Computed values

coherently strained Pt on Au(110) | rev-vdW-DF2 (remark: the same calculation in r2SCAN+rVV10 missed its lab check on wetting; the program warned about an electronic state) | binding energy per atom of the first monolayer against free atoms (positive if bound) 5.19 eV
amorphous Ta2O5 with 4.7 OH/nm², reaction HfCp(OMe)3 → Hf(C5H5)(OMe)2* + OMe* (HfCp(OMe)3 = (cyclopentadienyl)trimethoxohafnium), 1.27 nm² cell | r2SCAN+rVV10 (remark: crowded by its periodic images; one patch of a glass that a learned potential made; the saddle may be that of another motion; the slab has a lower form) | Bader charge of the reacting Ta atom at the transition state 3.04 e | Bader charge of the reacting Hf atom at the transition state 2.54 e